First-principles data

According to DFT-r2SCAN, an O atom (bonded to 1 In and 2 Zn; 3.76 Å from the defect) at an O vacancy (charge +2; the missing O was bonded to 2 In, 1 Ga and 1 Zn; nearest metals Zn at 2.0 Å, In at 2.4 Å, Ga at 2.6 Å, In at 2.8 Å and Zn at 3.2 Å) in melt-quenched amorphous InGaZnO4 (quench rate 3 K/ps) (remark: not checked against measurements; a learned potential made the glass; without the cell's charged background, about 0.2 eV higher per unit of positive charge; with the core hole its sign may differ) has an O 1s XPS binding energy shift (initial-state approximation) referenced to the mean of all O sites in the defect-free film of -0.92 eV and an initial-state oxygen 1s core-electron binding energy minus that of the same atom without the defect of -0.06 eV.

According to DFT-r2SCAN, an O atom (bonded to 2 Ga and 2 Zn; 3.04 Å from the defect) at an O vacancy (charge 0; the missing O was bonded to 2 Ga and 2 Zn; nearest metals Ga at 1.6 Å, Ga at 1.7 Å, Zn at 2.6 Å, Zn at 2.8 Å and Zn at 3.3 Å) in amorphous Ga-Zn oxide (Ga:Zn = 1:2) (remark: not checked against measurements; a learned potential made the glass; includes a lasting rearrangement of the glass; with the core hole its sign may differ) has an O 1s XPS binding energy shift (initial-state approximation) referenced to the mean of all O sites in the defect-free film of 0.29 eV and an initial-state oxygen 1s core-electron binding energy minus that of the same atom without the defect of -0.35 eV.

At the DFT-r2SCAN level, an O atom (neighbours Ga at 1.85 Å (which has 4 O), Ga at 1.88 Å (4 O), In at 2.12 Å (5 O); 2.57 Å from the defect) at an O vacancy (charge 0; the missing O was bonded to 1 In, 1 Ga and 1 Zn; nearest metals Zn at 1.5 Å, Ga at 1.6 Å, In at 2.5 Å, Ga at 3.1 Å and Ga at 3.1 Å) in amorphous phase of In-Ga-Zn-O with 1:3:2 cation stoichiometry (remark: not checked against measurements; a learned potential made the glass; with the core hole its sign may differ) shows an O 1s XPS binding energy shift (initial-state approximation) referenced to the mean of all O sites in the defect-free film of 0.65 eV and an initial-state oxygen 1s core-electron binding energy minus that of the same atom without the defect of 0.38 eV.

According to DFT-r2SCAN, an O atom (bonded to 4 In; to 3 In without the defect; 2.47 Å from the defect) at an O vacancy (charge +2; the missing O was bonded to 2 In and 1 Ga; nearest metals In at 2.1 Å, In at 2.2 Å, Ga at 2.2 Å, In at 3.2 Å and In at 3.9 Å) in amorphous phase of In-Ga-Zn-O with 4:1:1 cation stoichiometry (remark: not checked against measurements; a learned potential made the glass; without the cell's charged background, about 0.2 eV higher per unit of positive charge; with the core hole its sign may differ) has an O 1s XPS binding energy shift (initial-state approximation) referenced to the mean of all O sites in the defect-free film of 0.45 eV and an initial-state oxygen 1s core-electron binding energy minus that of the same atom without the defect of 0.58 eV.

At the DFT-r2SCAN level, an O atom (bonded to 3 In; 2.56 Å from the defect) at an O vacancy holding two H (charge +2; as one H on metal and a hydroxyl; the missing O was bonded to 4 In; nearest metals In at 2.1 Å, In at 2.2 Å, In at 2.3 Å, In at 2.6 Å and In at 3.6 Å) in amorphous In-Ga oxide (In:Ga = 2:1) (remark: not checked against measurements; a learned potential made the glass; without the cell's charged background, about 0.2 eV higher per unit of positive charge; with the core hole its sign may differ) shows an O 1s XPS binding energy shift (initial-state approximation) referenced to the mean of all O sites in the defect-free film of 0.05 eV and an initial-state oxygen 1s core-electron binding energy minus that of the same atom without the defect of 0.30 eV.

At the DFT-r2SCAN level, an O atom (bonded to 3 Ga; 2.79 Å from the defect) at interstitial H (charge +1; as a hydroxyl; nearest metals Ga at 2.3 Å, Ga at 2.6 Å, Ga at 2.7 Å, Ga at 2.8 Å and Ga at 2.9 Å) in amorphous Ga2O3 (remark: not checked against measurements; a learned potential made the glass; includes a lasting rearrangement of the glass; without the cell's charged background, about 0.2 eV higher per unit of positive charge; with the core hole its sign may differ) shows an O 1s XPS binding energy shift (initial-state approximation) referenced to the mean of all O sites in the defect-free film of 0.18 eV and an initial-state oxygen 1s core-electron binding energy minus that of the same atom without the defect of 0.10 eV.

According to DFT-r2SCAN, an O atom (bonded to 2 In, 1 Ga and 1 Zn; 3.56 Å from the defect) at interstitial H (charge -1; as a hydroxyl; nearest metals Zn at 2.5 Å, In at 2.7 Å, Ga at 2.7 Å, Ga at 2.9 Å and Ga at 3.0 Å) in amorphous phase of In-Ga-Zn-O with 2:1:2 cation stoichiometry (remark: not checked against measurements; a learned potential made the glass; it may ionize in a larger cell; metals trap two of the electrons, and in HSE06 such forms are almost never as stable as charge +1; includes a lasting rearrangement of the glass; without the cell's charged background, about 0.2 eV higher per unit of positive charge; with the core hole its sign may differ) has an O 1s XPS binding energy shift (initial-state approximation) referenced to the mean of all O sites in the defect-free film of 0.26 eV and an initial-state oxygen 1s core-electron binding energy minus that of the same atom without the defect of 0.46 eV.

According to DFT-r2SCAN, an O atom (bonded to 2 In and 1 Zn; 4.00 Å from the defect) at interstitial H (charge +1; as a hydroxyl; nearest metals Ga at 2.4 Å, Zn at 2.8 Å, In at 2.8 Å, In at 3.4 Å and In at 3.5 Å) in amorphous phase of In-Ga-Zn-O with 2:3:1 cation stoichiometry (remark: not checked against measurements; a learned potential made the glass; without the cell's charged background, about 0.2 eV higher per unit of positive charge; with the core hole its sign may differ) has an O 1s XPS binding energy shift (initial-state approximation) referenced to the mean of all O sites in the defect-free film of -0.41 eV and an initial-state oxygen 1s core-electron binding energy minus that of the same atom without the defect of 0.02 eV.